Simulation summary

When cyclo[CH(SiH3)CHCHCHCH]* on Si-terminated tetragonal MoSi2(112) is calculated with detailed balance with unit sticking on r2SCAN+rVV10//rev-vdW-DF2 (remark: the same calculation in rev-vdW-DF2 missed its lab check on binding energies), the log₁₀ of the desorption rate coefficient in s⁻¹ at 200 °C is -0.1, the log₁₀ of the desorption rate coefficient in s⁻¹ at 300 °C is 3.1 and the log₁₀ of the desorption rate coefficient in s⁻¹ at 400 °C is 5.4.
When Al(CH3)2F* on Mo(111) is calculated with detailed balance with unit sticking on RPBE//rev-vdW-DF2 (remark: the same calculation in rev-vdW-DF2 missed its lab check on binding energies), the log₁₀ of the desorption rate coefficient in s⁻¹ at 200 °C is -1.8, the log₁₀ of the desorption rate coefficient in s⁻¹ at 300 °C is 1.7 and the log₁₀ of the desorption rate coefficient in s⁻¹ at 400 °C is 4.2.
When C2H4 adsorbed on Ru(0001) is calculated with detailed balance with unit sticking on RPBE//rev-vdW-DF2 (remark: the same calculation in rev-vdW-DF2 missed its lab check on binding energies), the log₁₀ of the desorption rate coefficient in s⁻¹ at 200 °C is 11.2, the log₁₀ of the desorption rate coefficient in s⁻¹ at 300 °C is 12.2 and the log₁₀ of the desorption rate coefficient in s⁻¹ at 400 °C is 12.9.